DFT results

According to r2SCAN, Ag3 Na3 Sb2 (space group R3̄m) (-1% uniaxial strain along [0001]) has an energy relative to the unstrained cell of 0.332 meV/atom and a uniaxial stress, positive in tension of -0.414 GPa.
At the rigid-ion Morse (force field) level, post-perovskite MgGeO₃ (+1% biaxial strain in the (100) plane) shows an energy relative to the unstrained cell of 2.333 meV/atom and a mean in-plane stress, positive in tension of 3.906 GPa.
At the r2SCAN level, gamma-Ge3N4 (space group Fd-3m) (+2% uniaxial strain along [001], other dimensions held) (remark: doubtful: two programs disagree under PBEsol) shows an energy relative to the unstrained cell of 4.800 meV/atom.
At the r2SCAN+D3(BJ) level, Ga1 In3 Se2 Te2 (space group R3m) (+1.5% shear strain between [1-100] and [11-20]) shows an energy relative to the unstrained cell of 0.503 meV/atom and a shear stress of 0.343 GPa.
According to PBEsol, Sc2RuPt (space group P4/mmm) (+2% biaxial strain in the (100) plane) has an energy relative to the unstrained cell of 12.29 meV/atom and a mean in-plane stress, positive in tension of 5.846 GPa.
At the PBEsol level, hexagonal LiO (space group P63/mmc) (+1.5% shear strain between [0001] and [11-20]) shows an energy relative to the unstrained cell of 0.211 meV/atom and a shear stress of 0.563 GPa.
According to r2SCAN+D3(BJ)-ATM, C1 Sn1 (space group P4₂/mnm) (+0.5% uniaxial strain along [001]) has an energy relative to the unstrained cell of 0.331 meV/atom and a uniaxial stress, positive in tension of 1.268 GPa.
At the PET-MAD-S 1.6 (machine-learned potential) level, GeSi2 (space group I-4m2) (-1% biaxial strain in the (001) plane) shows an energy relative to the unstrained cell of 1.846 meV/atom and a mean in-plane stress, positive in tension of -1.434 GPa.